Relaxed structures from a DFT study of AlI3 adsorbed on Al/Ir-terminated IrAl(110) precovered with 3.9 Al per nm²

They can include metastable forms and reference structures, such as a clean host or a free molecule. Learned potentials proposed many of the starting structures, and made any amorphous part.

A slab (Al37I3Ir32), relaxed in rev-vdW-DF2 with the first 32 atoms held:
72
Lattice="10.4141 0 0 -3.4714 9.8185 0 0 0 25" pbc="T T F"
Ir 0.868 1.227 6
Al 3.471 1.227 6
Ir 6.075 1.227 6
Al 8.678 1.227 6
Al 0 3.682 6
Ir 2.603 3.682 6
Al 5.207 3.682 6
Ir 7.81 3.682 6
Ir -0.868 6.136 6
Al 1.736 6.136 6
Ir 4.339 6.136 6
Al 6.943 6.136 6
Al -1.736 8.591 6
Ir 0.868 8.591 6
Al 3.471 8.591 6
Ir 6.075 8.591 6
Al 0 0 8.126
Ir 2.603 0 8.126
Al 5.207 0 8.126
Ir 7.81 0 8.126
Ir -0.868 2.455 8.126
Al 1.736 2.455 8.126
Ir 4.339 2.455 8.126
Al 6.943 2.455 8.126
Al -1.736 4.909 8.126
Ir 0.868 4.909 8.126
Al 3.471 4.909 8.126
Ir 6.075 4.909 8.126
Ir -2.603 7.364 8.126
Al 0 7.364 8.126
Ir 2.603 7.364 8.126
Al 5.207 7.364 8.126
Ir 0.864 1.247 10.241
Al 3.468 1.229 10.237
Ir 6.062 1.223 10.215
Ir 2.593 3.671 10.239
Ir 7.823 3.693 10.242
Ir -0.876 6.119 10.236
Ir 4.359 6.136 10.221
Ir 0.868 8.607 10.209
Al 3.468 8.582 10.211
Ir 6.077 8.578 10.222
Al 8.689 1.236 10.273
Al -0.001 3.681 10.312
Al 5.208 3.684 10.278
Al 1.732 6.128 10.278
Al 6.95 6.144 10.257
Al -1.74 8.592 10.281
Ir 2.613 0.02 12.349
Al 6.928 2.442 12.318
Al 3.472 4.925 12.345
Al 0.021 7.37 12.32
Ir 2.622 7.384 12.313
Ir 4.317 9.789 12.289
Ir 4.325 2.435 12.366
Ir 9.512 2.42 12.441
Ir 0.894 4.939 12.426
Ir 6.094 4.933 12.38
Ir -2.595 7.37 12.393
Al 6.939 9.807 12.377
Al 1.714 2.461 12.583
Al -1.704 4.922 12.597
Al 5.209 7.376 12.565
Al 1.73 9.799 12.566
Al 5.21 3.668 14.245
Al 8.477 1.091 14.272
Al 1.81 6.262 14.304
Al -1.61 8.581 14.256
I 7.135 0.156 16.538
Al 2.087 7.573 16.539
I -0.682 8.478 16.737
I 2.462 6.874 18.939

A slab (Al37I3Ir32), relaxed in rev-vdW-DF2 with the first 32 atoms held:
72
Lattice="10.4141 0 0 -3.4714 9.8185 0 0 0 25" pbc="T T F"
Ir 0.868 1.227 6
Al 3.471 1.227 6
Ir 6.075 1.227 6
Al 8.678 1.227 6
Al 0 3.682 6
Ir 2.603 3.682 6
Al 5.207 3.682 6
Ir 7.81 3.682 6
Ir -0.868 6.136 6
Al 1.736 6.136 6
Ir 4.339 6.136 6
Al 6.943 6.136 6
Al -1.736 8.591 6
Ir 0.868 8.591 6
Al 3.471 8.591 6
Ir 6.075 8.591 6
Al 0 0 8.126
Ir 2.603 0 8.126
Al 5.207 0 8.126
Ir 7.81 0 8.126
Ir -0.868 2.455 8.126
Al 1.736 2.455 8.126
Ir 4.339 2.455 8.126
Al 6.943 2.455 8.126
Al -1.736 4.909 8.126
Ir 0.868 4.909 8.126
Al 3.471 4.909 8.126
Ir 6.075 4.909 8.126
Ir -2.603 7.364 8.126
Al 0 7.364 8.126
Ir 2.603 7.364 8.126
Al 5.207 7.364 8.126
Ir 0.874 1.243 10.242
Ir 6.061 1.225 10.222
Ir 2.589 3.669 10.236
Ir 7.83 3.685 10.241
Ir -0.874 6.123 10.239
Ir 4.354 6.142 10.209
Al 6.946 6.134 10.237
Ir 0.861 8.609 10.221
Al 3.464 8.585 10.211
Ir 6.075 8.578 10.214
Al 3.476 1.237 10.257
Al 8.683 1.24 10.273
Al -0.001 3.68 10.313
Al 5.209 3.678 10.281
Al 1.729 6.13 10.278
Al -1.734 8.593 10.278
Al 3.47 4.931 12.321
Ir 6.09 4.925 12.349
Al 0.015 7.37 12.344
Ir 2.616 7.387 12.313
Ir 4.319 9.787 12.289
Al 6.936 9.801 12.318
Ir 2.619 0.025 12.38
Al 6.933 2.447 12.377
Ir 9.525 2.41 12.441
Ir 4.342 2.465 12.393
Ir 0.887 4.944 12.426
Ir 7.797 7.343 12.366
Al 5.218 0.006 12.564
Al 1.737 2.488 12.597
Al -1.722 4.891 12.582
Al 5.191 7.353 12.566
Al -1.749 8.589 14.245
Al 8.617 0.992 14.272
Al 5.155 3.797 14.255
Al 1.83 6.25 14.303
Al 2.975 6.946 16.541
I 4.711 9.247 16.535
I 4.754 4.646 16.739
I 2.202 7.081 18.943

A slab (Al37I3Ir32), relaxed in rev-vdW-DF2 with the first 32 atoms held:
72
Lattice="10.4141 0 0 -3.4714 9.8185 0 0 0 25" pbc="T T F"
Ir 0.868 1.227 6
Al 3.471 1.227 6
Ir 6.075 1.227 6
Al 8.678 1.227 6
Al 0 3.682 6
Ir 2.603 3.682 6
Al 5.207 3.682 6
Ir 7.81 3.682 6
Ir -0.868 6.136 6
Al 1.736 6.136 6
Ir 4.339 6.136 6
Al 6.943 6.136 6
Al -1.736 8.591 6
Ir 0.868 8.591 6
Al 3.471 8.591 6
Ir 6.075 8.591 6
Al 0 0 8.126
Ir 2.603 0 8.126
Al 5.207 0 8.126
Ir 7.81 0 8.126
Ir -0.868 2.455 8.126
Al 1.736 2.455 8.126
Ir 4.339 2.455 8.126
Al 6.943 2.455 8.126
Al -1.736 4.909 8.126
Ir 0.868 4.909 8.126
Al 3.471 4.909 8.126
Ir 6.075 4.909 8.126
Ir -2.603 7.364 8.126
Al 0 7.364 8.126
Ir 2.603 7.364 8.126
Al 5.207 7.364 8.126
Ir 0.868 1.243 10.209
Al 3.468 1.218 10.211
Ir 6.077 1.213 10.222
Al -0.004 3.684 10.237
Ir 2.591 3.677 10.214
Ir 7.807 3.702 10.241
Ir -0.879 6.126 10.239
Ir 4.351 6.148 10.242
Ir 0.887 8.591 10.221
Ir 6.067 8.573 10.236
Al 8.674 1.228 10.281
Al 5.217 3.69 10.274
Al 1.736 6.139 10.278
Al 6.941 6.135 10.313
Al -1.74 8.583 10.278
Al 3.478 8.599 10.257
Al 0.021 0.006 12.321
Ir 2.621 0.02 12.312
Ir 4.316 2.425 12.289
Ir -0.859 2.475 12.348
Al 3.456 4.897 12.318
Al 0 7.379 12.345
Ir 7.819 0.006 12.393
Al 6.938 2.443 12.377
Ir 0.852 4.89 12.366
Ir 6.039 4.874 12.442
Ir -2.577 7.393 12.426
Ir 2.622 7.387 12.381
Al 5.209 0.012 12.565
Al 1.73 2.436 12.566
Al 8.656 4.915 12.583
Al 5.238 7.375 12.597
Al 1.738 6.122 14.244
Al 8.804 1.219 14.255
Al 5.002 3.545 14.273
Al -1.662 8.717 14.303
Al 2.077 0.216 16.536
I 3.646 2.633 16.527
I 9.739 1.14 16.739
I -0.999 9.352 18.936

A slab (Al37I3Ir32), relaxed in rev-vdW-DF2 with the first 32 atoms held:
72
Lattice="10.4141 0 0 -3.4714 9.8185 0 0 0 25" pbc="T T F"
Ir 0.868 1.227 6
Al 3.471 1.227 6
Ir 6.075 1.227 6
Al 8.678 1.227 6
Al 0 3.682 6
Ir 2.603 3.682 6
Al 5.207 3.682 6
Ir 7.81 3.682 6
Ir -0.868 6.136 6
Al 1.736 6.136 6
Ir 4.339 6.136 6
Al 6.943 6.136 6
Al -1.736 8.591 6
Ir 0.868 8.591 6
Al 3.471 8.591 6
Ir 6.075 8.591 6
Al 0 0 8.126
Ir 2.603 0 8.126
Al 5.207 0 8.126
Ir 7.81 0 8.126
Ir -0.868 2.455 8.126
Al 1.736 2.455 8.126
Ir 4.339 2.455 8.126
Al 6.943 2.455 8.126
Al -1.736 4.909 8.126
Ir 0.868 4.909 8.126
Al 3.471 4.909 8.126
Ir 6.075 4.909 8.126
Ir -2.603 7.364 8.126
Al 0 7.364 8.126
Ir 2.603 7.364 8.126
Al 5.207 7.364 8.126
Ir 0.874 1.243 10.242
Ir 6.061 1.225 10.222
Ir 2.589 3.668 10.236
Ir 7.831 3.685 10.241
Ir -0.874 6.123 10.239
Ir 4.354 6.142 10.209
Al 6.946 6.134 10.237
Ir 0.861 8.609 10.221
Al 3.464 8.584 10.211
Ir 6.075 8.578 10.214
Al 3.476 1.236 10.257
Al 8.683 1.24 10.273
Al -0.001 3.68 10.313
Al 5.209 3.678 10.282
Al 1.729 6.13 10.278
Al -1.733 8.592 10.279
Al 3.47 4.931 12.321
Ir 6.09 4.925 12.35
Al 0.015 7.369 12.345
Ir 2.616 7.387 12.313
Ir 4.319 9.787 12.289
Al 6.936 9.801 12.318
Ir 2.619 0.025 12.38
Al 6.933 2.447 12.377
Ir 9.524 2.409 12.441
Ir 4.342 2.465 12.393
Ir 0.887 4.944 12.426
Ir 7.798 7.343 12.366
Al 5.218 0.006 12.565
Al 1.737 2.488 12.596
Al -1.722 4.891 12.582
Al 5.191 7.353 12.566
Al -1.749 8.589 14.245
Al 8.617 0.991 14.272
Al 5.156 3.797 14.255
Al 1.83 6.248 14.303
Al 2.976 6.943 16.54
I 4.718 9.234 16.536
I 4.754 4.637 16.74
I 2.191 7.077 18.938
